Simulation summary

Sr3Mg2Cu2As4 (space group P-3m1), at 600 K by r²SCAN -> cubic forces at classical thermal displacements percent of harmonic 28, four phonon percent of heat carrying phonons scattering 12, tunnelling percent of conductivity 10